DFT results

DFT (PBE) gives CoGePtSi(100) [P2<sub>1</sub>, monoclinic] (9.6 Å film) a work function of 4.63 eV. r2SCAN meta-GGA predicts that C<sub>2</sub>K<sub>2</sub>Pt [P-3m1, trigonal] has a calculated band gap of 1.04 eV. DFT-LDA gives B<sub>6</sub>P [R-3m, rhombohedral] (remark: doubtful: it includes the strain energy of another functional's geometry) a formation energy of -0.29 eV per atom. Experiment gives it a formation enthalpy of -129.7 kJ/mol (298 K, from white phosphorus; uncertainty up to 25 kcal/mol; assumed Debye temperature used, vapour equilibrium). r2SCAN meta-GGA gives the (010) surface of WMo [Imma] (6.7 Å film) a surface energy of 3.38 J/m². DFT-LDA predicts that the neutral V<sub>C</sub> defect (4-fold site) in Al<sub>6</sub>C<sub>3</sub>N<sub>2</sub> [R-3m, rhombohedral] (33-atom cell, from the pure elements) (remark: doubtful: it includes the strain energy of another functional's geometry) has a formation energy of 2.37 eV. DFT (PBE) predicts that FeGa<sub>2</sub>N<sub>2</sub>Ni<sub>5</sub> [I4/mmm, tetragonal] has a density of states within about 0.4 eV of the Fermi level of 0.497 states/eV per atom, a spin polarisation near the Fermi level of -6.03 % and a largest spin moment on one atom of 2.018 μB. DFT (PBEsol) gives the neutral V<sub>Si</sub> defect in O<sub>7</sub>ScSi<sub>2</sub>Y [C2, monoclinic] (33-atom cell, from the pure elements) (remark: doubtful: the run may have ended in a false, metastable or unconverged electronic or spin state) a formation energy of 15.67 eV. r2SCAN meta-GGA predicts that GaSiTh(100) [I-4m2, tetragonal] (8.3 Å film) has a work function of 3.87 eV. HSE06@PBE gives S<sub>7</sub>SeSn<sub>4</sub> [P3m1, trigonal] a calculated smallest direct gap of 2.074 eV. AM05 gives the (110) surface of zinc-blende GaAs [F-43m] (16.0 Å film) an electron affinity of 3.84 eV. Experimentally, the (110) surface of GaAs (F-43m) has an electron affinity of 4.07 eV (single crystal, (110) face, photoelectric threshold minus gap). DFT (PBEsol) gives B<sub>4</sub>Fe<sub>2</sub>Mo(001) [Immm, orthorhombic] (18.8 Å film) a surface energy of 2.74 J/m². DFT (PBEsol) gives the (100) surface of InAlN2 [Pna21] (8.6 Å film) an ionization energy of 5.38 eV. PBE+D3(BJ) predicts that a sheet of 4H-CdI2 [P63mc] (3 layers) has a cleavage energy of 0.23 J/m². r²SCAN+SOC predicts that a thin (110)-oriented layer of Au<sub>3</sub>CuIn<sub>2</sub> (about 8 Å thick) has a work function of 4.52 eV. DFT (PBE) gives the Sc<sub>Sr</sub> defect in N<sub>2</sub>Sr<sub>2</sub>Zn [I4/mmm, tetragonal] (1 in 10) a calculated widest gap near the Fermi level of 0.711 eV and a calculated gap between filled and empty levels of 0.000 eV. DFT (PBE) predicts that the (110) surface of HfZrCN [P4/mmm] (4.6 Å film) has a calculated band gap of 0.00 eV.